[DFT-r2SCAN] barium indium oxide BaIn2O4 (P2_1/m): cell length a = 6.379 angstrom, b lattice parameter = 4.352 angstrom, lattice constant c = 8.089 angstrom
[DFT-PBEsol] CuBiW2O8 (P1), V substituting for W (site 2 of 2), 1 in 8: cell length a = 4.974 angstrom, b lattice parameter = 5.987 angstrom, lattice constant c = 6.175 angstrom, ⟨d⟩ from the doped site to its 6 NNs = 1.926 angstrom, per-atom volume change ΔV/V_0 = -1.405 %
[HSE06+D3] hafnium tin selenide HfSn4Se10 (P-3m1): cell length a = 3.797 angstrom, lattice constant c = 31.75 angstrom
[DFT-PBEsol] nickel antimonide Ni8Sb (I4/mmm): cell length a = 7.513 angstrom, lattice constant c = 3.587 angstrom, density ρ = 9.698 g/cm3, average nearest-neighbour interatomic distance = 2.433 angstrom, min. internuclear distance = 2.401 angstrom
[DFT-r2SCAN] Zr-Au-Sn compound Zr6AuSn (Pm-3), gallium incorporated on the tin sublattice (Ga_Sn), substituted fraction x = 1/4: cell length a = 5.546 angstrom, ⟨d⟩ from the doped site to its 12 NNs = 3.076 angstrom, per-atom volume change ΔV/V_0 = -0.929 %
[rVV10] tantalum disulphide (R-3m), bismuth incorporated on the tantalum sublattice (Bi_Ta), substituted fraction x = 1/8: cell length a = 3.521 angstrom, lattice constant c = 35.59 angstrom, ⟨d⟩ from the doped site to its 6 NNs = 2.692 angstrom, per-atom volume change ΔV/V_0 = 5.198 %
[DFT-PBEsol] Mg4Sc5Ni (P4/mmm), Cd substituting for Mg (site 1 of 2), 12.5% Cd: cell length a = 3.193 angstrom, lattice constant c = 20.65 angstrom, ⟨d⟩ from the doped site to its 12 NNs = 3.125 angstrom, per-atom volume change ΔV/V_0 = -1.060 %
[DFT-r2SCAN] WPd6In (P4/mmm): cell length a = 3.939 angstrom, lattice constant c = 7.977 angstrom
[DFT-r2SCAN] Ti-Ir-Bi compound Ti6IrBi (Pm-3): cell length a = 5.134 angstrom
[DFT-r2SCAN] BaRu2AsP (I4mm): cell length a = 4.089 angstrom, lattice constant c = 12.37 angstrom
[DFT-r2SCAN] U-Co-Ga compound UCoGa5 (P4/mmm): cell length a = 4.202 angstrom, lattice constant c = 6.627 angstrom [experiment: a = 4.236, c = 6.728 Å (HoCoGa5 type, diffraction)]
[DFT-r2SCAN] GaAlPSb (P3m1): cell length a = 4.110 angstrom, lattice constant c = 20.21 angstrom
[DFT-r2SCAN] Sr2ZnIn2 (C2/m), Li substituting for Zn, 1 in 6: cell length a = 11.84 angstrom, b lattice parameter = 4.863 angstrom, lattice constant c = 12.04 angstrom, ⟨d⟩ from the doped site to its 4 NNs = 2.929 angstrom, per-atom volume change ΔV/V_0 = 0.875 %
[DFT-r2SCAN] calcium lutetium oxide CaLu2O4 (Fd-3m): cell length a = 9.426 angstrom
[DFT-r2SCAN] calcium palladium silver antimonide Ca2Pd4AgSb3 (P-4m2): cell length a = 4.499 angstrom, lattice constant c = 10.81 angstrom
[r2SCAN+D3(BJ)] mercury phosphide HgP2 (P-3m1), tellurium incorporated on the phosphorus sublattice (Te_P), substituted fraction x = 1/18: cell length a = 3.292 angstrom, lattice constant c = 7.252 angstrom, ⟨d⟩ from the doped site to its 3 NNs = 2.688 angstrom, per-atom volume change ΔV/V_0 = -0.541 %